DFT results

compound; system; method; remark; result
the reaction Ru(chd)* → Ru(cyclo[CH2CHCHCHCHCH])* + H* on Ru(10-15); chd: 1,3-cyclohexadiene; RPBE//rev-vdW-DF2; this method puts whole depositions too far uphill; surface reaction energy ΔE, each adsorbate in its own cell -0.41 eV
ZrO2 (amorphous); reaction Zr-O + H2O → Zr-OH + H-O of one molecule with one Zr-O bond, mean from a sample of 3 typical bonds; r²SCAN+rVV10; "this method missed its lab check on reaction energies; a learned potential made the glass; the search is unsure in glasses with a metal; at some sites the attacked bond doesn't fully break"; ΔrE relative to the infinitely separated molecule and glass, negative if exoergic 0.13 eV
surface step SiHOC(CH3)(CHC(CH3)(O))* → SiOC(CH3)(CHC(CH3)(O))* + H* on the Ir(111) surface; -; RPBE//rev-vdW-DF2; not checked against measurements; surface reaction energy ΔE, each adsorbate in its own cell 0.11 eV
H-covered Si(001)-2×1, strained by +1.5% in its plane; "reaction H* + H* → H2(g) (recombinative desorption; both atoms leave one Si atom) with both atoms from the first of two neighbouring top atoms that aren't dimerised (SiH-H and SiH-H), 2.44 nm² cell"; HSE06-D3(BJ)//r²SCAN+rVV10; not checked against measurements; "overall reaction energy, products separated 1.79 eV; reaction energy, final state = products on the surface before desorption 1.85 eV"